Calculations on Co<sub>Pt</sub> in Fe<sub>5</sub>Pt<sub>2</sub>PdNi<sub>2</sub> in P4/mmm, #123 (25% Co) with WC yield a density of states within about 0.4 eV of the Fermi level of 0.869 states/eV per atom, a spin polarisation near the Fermi level of -58.46 %, a net spin moment of the cell of 34.42 μB and a largest spin moment on one atom of 2.846 μB.
With vdW-DF2, we obtain for neutral Ta<sub>In</sub> in Ta<sub>2</sub>NbIn<sub>2</sub>S<sub>6</sub> in C2, #5 (33-atom cell) a density of states within about 0.4 eV of the Fermi level of 0.391 states/eV per atom.
With DFT-PBEsol, we obtain for Sc7TaAg4Zn4 in I4/mmm (middle pair) a density of states within about 0.4 eV of the Fermi level of 0.877 states/eV per atom and an interaction energy of the pair (negative for attraction) of -0.189 eV.
Calculations on ZrCuGaGe in P4/nmm, #129 with DFT-HSE06 yield a density of states within about 0.4 eV of the Fermi level of 0.404 states/eV per atom.